Formula, Space group, System, Theory, Remark, Result
MgMnBi2S4Cl2, C2/m, "(010) surface, 3.8 Å film", PET-OMat-S (machine-learned potential), not the ground state, surface energy σ 0.2 J m⁻²
ordered HfS1.75Se0.25, -, "neutral Vac_S (site 2 of 7) in a sheet, 36 atoms/cell", HSE12, doubtful, net spin magnetization integrated over the cell 0.000 μ_B
PdNiTe, Pnma, "(010) surface, 7.5 Å film", r2SCAN+rVV10, -, N(E) within ~0.2 eV of E_F 0.696 states/eV per atom
nickel disilicide (NiSi2), Fm-3m, "(311) slab, 9.8-Å-thick slab", r2SCAN+rVV10, -, calculated E_g 0.0 eV